DFT results

| formula | system | theory | remark | result |
|---|---|---|---|---|
| amorphous InGaO_x (In/Ga = 1/5) | Ga atom (bonded to 4 O; to 5 O without the defect; 1.67 Å from the defect) at an O vacancy (charge +2; the missing O was bonded to 2 In and 2 Ga; nearest metals Ga at 1.7 Å, Ga at 2.2 Å, In at 2.5 Å, In at 2.9 Å and Ga at 3.1 Å) | LAK on r2SCAN geometries | such values missed their lab check; a learned potential made the glass; includes a lasting rearrangement of the glass; the sign means little, as η is near 1 | quadrupole coupling C_Q of ⁷¹Ga 21.5 MHz |
| amorphous GaZnO_x (Ga/Zn = 2/1) | Ga atom (bonded to 5 O; to 4 O without the defect; 3.66 Å from the defect) at interstitial H (charge -1; as H on metal; nearest metals Ga at 1.6 Å, Zn at 2.5 Å, Zn at 3.0 Å, Zn at 3.1 Å and Zn at 3.2 Å) | LAK on r2SCAN geometries | such values missed their lab check; a learned potential made the glass; usually not the lowest form at this charge | quadrupole coupling C_Q of ⁷¹Ga 7.2 MHz |
| amorphous InGaO_x (In/Ga = 1/2) | Ga atom (bonded to 4 O; 2.22 Å from the defect) at interstitial H (charge -1; as H on metal; nearest metals Ga at 1.6 Å, Ga at 2.2 Å, Ga at 2.6 Å, In at 2.8 Å and Ga at 3.1 Å) | LAK on r2SCAN geometries | such values missed their lab check; a learned potential made the glass; usually not the lowest form at this charge | quadrupole coupling C_Q of ⁷¹Ga -29.2 MHz |
| amorphous GaZnO_x (Ga/Zn = 5/1) | Ga atom (bonded to 5 O; 2.44 Å from the defect) at interstitial H (charge +1; as a hydroxyl; nearest metals Ga at 2.3 Å, Ga at 2.4 Å, Ga at 2.7 Å, Ga at 2.9 Å and Ga at 3.0 Å) | HSE06 on r2SCAN geometries | such values missed their lab check; a learned potential made the glass | quadrupole coupling C_Q of ⁷¹Ga 9.5 MHz |
| glassy Ga$_{2}$O$_{3}$ | Ga atom (bonded to 4 O at 1.81 to 1.92 Å) (the higher in coupling of 2 such), defect-free quenched configuration #8 | r2SCAN meta-GGA | such values missed their lab check; a learned potential made the glass | quadrupole coupling C_Q of ⁷¹Ga 31.2 MHz; field-gradient asymmetry η 0.11 |
| amorphous Ga-Zn oxide (Ga:Zn = 1:2) | Ga atom (bonded to 4 O; 3.98 Å from the defect) at an O vacancy holding one H (charge +1; as H on metal; the missing O was bonded to 1 Ga and 3 Zn; nearest metals Ga at 1.9 Å, Zn at 2.0 Å, Zn at 2.5 Å, Zn at 2.6 Å and Zn at 3.5 Å) | LAK on r2SCAN geometries | such values missed their lab check; a learned potential made the glass | quadrupole coupling C_Q of ⁷¹Ga 12.2 MHz |
| amorphous In-Ga-Zn oxide (In:Ga:Zn = 2:3:1) | Ga atom (neighbours O at 1.88, 1.95, 1.97 and 2.03 Å; H at 1.58 Å; nearest metal Ga at 2.99 Å; 1.58 Å from the defect) at an O vacancy holding two H (charge 0; as two H on metals; the missing O was bonded to 1 In, 2 Ga and 1 Zn; nearest metals Ga at 2.0 Å, Ga at 2.2 Å, In at 2.3 Å, Zn at 2.8 Å and Ga at 3.4 Å) | HSE06 on r2SCAN geometries | such values missed their lab check; a learned potential made the glass; the sign means little, as η is near 1 | quadrupole coupling C_Q of ⁷¹Ga -30.1 MHz; field-gradient asymmetry η 0.99 |
| amorphous indium gallium zinc oxide with an atomic ratio of In:Ga:Zn = 1:2:1 | Ga atom (bonded to 4 O; 3.78 Å from the defect) at an O vacancy (charge 0; the missing O was bonded to 2 In, 1 Ga and 1 Zn; nearest metals Zn at 1.7 Å, In at 2.1 Å, In at 2.1 Å, Ga at 2.5 Å and In at 3.3 Å) | r2SCAN meta-GGA | such values missed their lab check; a learned potential made the glass | quadrupole coupling C_Q of ⁷¹Ga 13.4 MHz; field-gradient asymmetry η 0.61 |